DFT results

Ga at the coincidence interface of Al(111) with Ti-terminated TiN(111), one solute atom per 0.90 nm², matched at 13:12 surface cells, rotated by 16.1°, TiN strained by -1.7% and -1.7%
functional: RPBE
remark: not checked against measurements; an idealized interface, with no sites tried inside the TiN
solute binding energy at the most stable site relative to a substitutional site in bulk Al, negative if bound: -0.22 eV